Mo2CuO6 (P-1); r²SCAN+U (remark: the magnetic order is undecided); magnetic moment: 0.03 μB per atom
OsRu2FeGeSi3 (P21); DFT-r2SCAN (remark: the magnetic order is undecided); magnetic moment: 0.25 μB per atom
NbTaS3 (P6322); DFT-r2SCAN; magnetic moment: 0.00 μB per atom
Ti6O11 (C2/m); DFT-r2SCAN; magnetic moment: 0.00 μB per atom